compound & symmetry & case & functional & surface energy [J/m2] \\
\hline
intermetallic MgPdIn & F-43m & (111) facet & DFT-r2SCAN & 0.83 \\
magnesium zinc gallium telluride Mg3Zn8GaTe12 & P1 & (001) facet & DFT-r2SCAN & 0.33 \\